Simulation summary

tetragonal Hg$_2$SnSiP$_4$ (I$\bar{4}$, no. 82); PBEsol; frequency of the lowest Γ-point optical mode (negative values denote imaginary frequencies): 38.40 cm^-1
triclinic C$_{14}$H$_{14}$N$_4$O$_6$ (P$\bar{1}$, no. 2), +3% uniaxial strain along [100]; r2SCAN+D3(BJ); frequency of the lowest Γ-point optical mode (negative values denote imaginary frequencies): 45.38 cm^-1
orthorhombic ScLiAlSn (Pmmm, no. 47); SevenNet-l3i5 (machine-learned potential) (remark: doubtful: it relaxed to a cell whose proportions differ from the given one's by over 8%); frequency of the lowest Γ-point optical mode (negative values denote imaginary frequencies): 109.4 cm^-1
trigonal MgSnBr$_6$ (P312, no. 149); PBEsol; frequency of the lowest Γ-point optical mode (negative values denote imaginary frequencies): 51.41 cm^-1